Simulation summary

compound  system  theory  remark  maximum depth d_max of Ar below the topmost host atom (negative above it) [Å]  projectile–Al distance of closest approach [Å]  projectile–O distance of closest approach [Å]  maximum recoil energy of any Al target atom [eV]  maximum recoil energy of any O target atom [eV]
bare α-Al2O3(0001)  one impact of a neutral 25 eV Ar atom, incident along the normal, aimed at a point 0.1 Å from the highest Al atom, on a line that passes 0.10 Å from Al at the top and 1.61 Å from O 0.1 Å below the top, slab at 0 K  r2SCAN molecular dynamics  one trajectory, not a mean  -1.13  1.47  2.15  17.88  1.10